Calculated properties

Mg<sub>4</sub>ZrAg<sub>5</sub> (space group #123), under biaxial strain of +0.5% in the (110) plane; SevenNet-0 (machine-learned potential); E<sub>strain</sub>: 0.235 meV per atom; average in-plane stress (σ<sub>xx</sub> + σ<sub>yy</sub>)/2 (tensile > 0): 0.388 GPa
K3InH2F4 (space group C2/m); GGA-PBEsol; static dielectric constant: 7.3
RhAu4 (space group Immm); LDA (VWN); near-Fermi-level density of states (DOS, window half-width ≈ 0.2 eV): 0.838 states/eV per atom
Li2TlGaSe4 (space group I-42m); vdW-DF2 (remark: doubtful: it includes the strain energy of another functional's geometry); formation energy per atom: -0.79 eV/atom